B6C [#166] by r2SCAN -> absorption cross section per particle volume (C_abs/V) for a small sphere immersed in water, 400 to 700 nm 10 μm²/μm³, absorption cross section per particle volume (C_abs/V) for a small sphere immersed in water, 700 to 1350 nm 2.4 μm²/μm³
Zr6GaBi2 [#189] by r2SCAN -> absorption cross section per particle volume (C_abs/V) for a small sphere immersed in water, 400 to 700 nm 14 μm²/μm³, absorption cross section per particle volume (C_abs/V) for a small sphere immersed in water, 700 to 1350 nm 4.1 μm²/μm³
CaAu2Sb2 [P21/m] by r2SCAN+rVV10 -> absorption cross section per particle volume (C_abs/V) for a small sphere immersed in water, 400 to 700 nm 13 μm²/μm³, absorption cross section per particle volume (C_abs/V) for a small sphere immersed in water, 700 to 1350 nm 4.3 μm²/μm³
NiRu2 [Cmcm] by r2SCAN -> absorption cross section per particle volume (C_abs/V) for a small sphere immersed in water, 400 to 700 nm 6.1 μm²/μm³, absorption cross section per particle volume (C_abs/V) for a small sphere immersed in water, 700 to 1350 nm 2.0 μm²/μm³
Rh14CuZn [P4/mmm] by r2SCAN -> absorption cross section per particle volume (C_abs/V) for a small sphere immersed in water, 400 to 700 nm 7.5 μm²/μm³, absorption cross section per particle volume (C_abs/V) for a small sphere immersed in water, 700 to 1350 nm 1.4 μm²/μm³
LaZnAs2 [#129] by r2SCAN -> absorption cross section per particle volume (C_abs/V) for a small sphere immersed in water, 400 to 700 nm 11 μm²/μm³, absorption cross section per particle volume (C_abs/V) for a small sphere immersed in water, 700 to 1350 nm 8.2 μm²/μm³
La3TaPd12 [#123] by r2SCAN -> absorption cross section per particle volume (C_abs/V) for a small sphere immersed in water, 400 to 700 nm 9.1 μm²/μm³, absorption cross section per particle volume (C_abs/V) for a small sphere immersed in water, 700 to 1350 nm 3.1 μm²/μm³
Sc3RhAl3Sn2 [#189] by r2SCAN -> absorption cross section per particle volume (C_abs/V) for a small sphere immersed in water, 400 to 700 nm 11 μm²/μm³, absorption cross section per particle volume (C_abs/V) for a small sphere immersed in water, 700 to 1350 nm 4.1 μm²/μm³
SrPtCu2 [Pmmn] by r2SCAN -> absorption cross section per particle volume (C_abs/V) for a small sphere immersed in water, 400 to 700 nm 21 μm²/μm³, absorption cross section per particle volume (C_abs/V) for a small sphere immersed in water, 700 to 1350 nm 5.9 μm²/μm³
rock-salt ScSe [Fm-3m] by r2SCAN -> absorption cross section per particle volume (C_abs/V) for a small sphere immersed in water, 400 to 700 nm 40 μm²/μm³, absorption cross section per particle volume (C_abs/V) for a small sphere immersed in water, 700 to 1350 nm 9.7 μm²/μm³
Hf2ZnGa [#123] by r2SCAN -> absorption cross section per particle volume (C_abs/V) for a small sphere immersed in water, 400 to 700 nm 15 μm²/μm³, absorption cross section per particle volume (C_abs/V) for a small sphere immersed in water, 700 to 1350 nm 5.8 μm²/μm³
ordered HgTe0.5Se0.5 [#122] by r2SCAN+rVV10 -> absorption cross section per particle volume (C_abs/V) for a small sphere immersed in water, 400 to 700 nm 13 μm²/μm³, absorption cross section per particle volume (C_abs/V) for a small sphere immersed in water, 700 to 1350 nm 2.8 μm²/μm³
Sr2AgSi3 [#69] by r2SCAN -> absorption cross section per particle volume (C_abs/V) for a small sphere immersed in water, 400 to 700 nm 10 μm²/μm³, absorption cross section per particle volume (C_abs/V) for a small sphere immersed in water, 700 to 1350 nm 6.0 μm²/μm³
V6O13 [C2/m] by r2SCAN+U -> absorption cross section per particle volume (C_abs/V) for a small sphere immersed in water, 400 to 700 nm 8.5 μm²/μm³, absorption cross section per particle volume (C_abs/V) for a small sphere immersed in water, 700 to 1350 nm 4.7 μm²/μm³
PtZnIn [#216] by r2SCAN -> absorption cross section per particle volume (C_abs/V) for a small sphere immersed in water, 400 to 700 nm 29 μm²/μm³, absorption cross section per particle volume (C_abs/V) for a small sphere immersed in water, 700 to 1350 nm 2.1 μm²/μm³
Y4PSeS2 [#10] by r2SCAN -> absorption cross section per particle volume (C_abs/V) for a small sphere immersed in water, 400 to 700 nm 36 μm²/μm³, absorption cross section per particle volume (C_abs/V) for a small sphere immersed in water, 700 to 1350 nm 8.3 μm²/μm³
Zr6GaBi [#200] by r2SCAN -> absorption cross section per particle volume (C_abs/V) for a small sphere immersed in water, 400 to 700 nm 16 μm²/μm³, absorption cross section per particle volume (C_abs/V) for a small sphere immersed in water, 700 to 1350 nm 5.0 μm²/μm³
La3Au2Si3 [#63] by r2SCAN -> absorption cross section per particle volume (C_abs/V) for a small sphere immersed in water, 400 to 700 nm 16 μm²/μm³, absorption cross section per particle volume (C_abs/V) for a small sphere immersed in water, 700 to 1350 nm 6.3 μm²/μm³
Y2PtSi3 [#44] by r2SCAN -> absorption cross section per particle volume (C_abs/V) for a small sphere immersed in water, 400 to 700 nm 15 μm²/μm³, absorption cross section per particle volume (C_abs/V) for a small sphere immersed in water, 700 to 1350 nm 6.1 μm²/μm³
Sc3Ta2NbC6 [#12] by r2SCAN -> absorption cross section per particle volume (C_abs/V) for a small sphere immersed in water, 400 to 700 nm 17 μm²/μm³, absorption cross section per particle volume (C_abs/V) for a small sphere immersed in water, 700 to 1350 nm 6.4 μm²/μm³
ordered PtGa0.25Al0.75 [#146] by r2SCAN -> absorption cross section per particle volume (C_abs/V) for a small sphere immersed in water, 400 to 700 nm 13 μm²/μm³, absorption cross section per particle volume (C_abs/V) for a small sphere immersed in water, 700 to 1350 nm 3.1 μm²/μm³
ScGa7 [Fm-3m] by r2SCAN -> absorption cross section per particle volume (C_abs/V) for a small sphere immersed in water, 400 to 700 nm 6.3 μm²/μm³, absorption cross section per particle volume (C_abs/V) for a small sphere immersed in water, 700 to 1350 nm 1.3 μm²/μm³
Ni2Pt2Zn3 [#12] by r2SCAN -> absorption cross section per particle volume (C_abs/V) for a small sphere immersed in water, 400 to 700 nm 20 μm²/μm³, absorption cross section per particle volume (C_abs/V) for a small sphere immersed in water, 700 to 1350 nm 4.7 μm²/μm³
VFe4 [#87] by r2SCAN -> absorption cross section per particle volume (C_abs/V) for a small sphere immersed in water, 400 to 700 nm 10 μm²/μm³, absorption cross section per particle volume (C_abs/V) for a small sphere immersed in water, 700 to 1350 nm 5.1 μm²/μm³
Pd3Se [#63] by r2SCAN -> absorption cross section per particle volume (C_abs/V) for a small sphere immersed in water, 400 to 700 nm 17 μm²/μm³, absorption cross section per particle volume (C_abs/V) for a small sphere immersed in water, 700 to 1350 nm 5.5 μm²/μm³
Nb2Ni3Ga [#194] by r2SCAN -> absorption cross section per particle volume (C_abs/V) for a small sphere immersed in water, 400 to 700 nm 12 μm²/μm³, absorption cross section per particle volume (C_abs/V) for a small sphere immersed in water, 700 to 1350 nm 3.9 μm²/μm³
Sc2Ir5AlSi2 [#127] by r2SCAN -> absorption cross section per particle volume (C_abs/V) for a small sphere immersed in water, 400 to 700 nm 16 μm²/μm³, absorption cross section per particle volume (C_abs/V) for a small sphere immersed in water, 700 to 1350 nm 2.9 μm²/μm³
ordered MoAs1.5P0.5 [#8] by r2SCAN -> absorption cross section per particle volume (C_abs/V) for a small sphere immersed in water, 400 to 700 nm 6.3 μm²/μm³, absorption cross section per particle volume (C_abs/V) for a small sphere immersed in water, 700 to 1350 nm 3.5 μm²/μm³
ZrNb2Pd9 [#139] by r2SCAN -> absorption cross section per particle volume (C_abs/V) for a small sphere immersed in water, 400 to 700 nm 6.8 μm²/μm³, absorption cross section per particle volume (C_abs/V) for a small sphere immersed in water, 700 to 1350 nm 3.3 μm²/μm³
Mn2Co2Pd2GaAl [P-4m2] by r2SCAN -> absorption cross section per particle volume (C_abs/V) for a small sphere immersed in water, 400 to 700 nm 16 μm²/μm³, absorption cross section per particle volume (C_abs/V) for a small sphere immersed in water, 700 to 1350 nm 9.0 μm²/μm³
YbCdSn [#189] by r2SCAN -> absorption cross section per particle volume (C_abs/V) for a small sphere immersed in water, 400 to 700 nm 11 μm²/μm³, absorption cross section per particle volume (C_abs/V) for a small sphere immersed in water, 700 to 1350 nm 3.0 μm²/μm³
YCo4Sn2Ge4 [#121] by r2SCAN -> absorption cross section per particle volume (C_abs/V) for a small sphere immersed in water, 400 to 700 nm 9.7 μm²/μm³, absorption cross section per particle volume (C_abs/V) for a small sphere immersed in water, 700 to 1350 nm 3.0 μm²/μm³